Calculated properties

Crystal  System  Functional  Remark  Hafnium 6s content of the orbital containing the added electron in the relaxed negative ion [%]  Hafnium 5d content of the orbital containing the added electron in the relaxed negative ion [%]  Proportion of the added electron's orbital lying outside the occupied shells of the free atoms at the optimized anion geometry [%]  rms radius of the added electron's orbital at the anion equilibrium geometry [angstrom]
gaseous HfF4(thf)  name: tetrafluoro(tetrahydrofuran)hafnium  ωB97M-V//ωB97X-D3(BJ)  the ion is at best metastable  42  38  14  1.9